Simulation summary

## P4/mmm MnPt(101) on Pna21 ZnSiN2(010)
r²SCAN+rVV10 results
minimum interfacial distance: 1.96 Å
interfacial dipole: 0.0943 eV

## SrTiO3(100)/cubic CdS(100) interface
r²SCAN+rVV10 results
minimum interfacial distance: 2.91 Å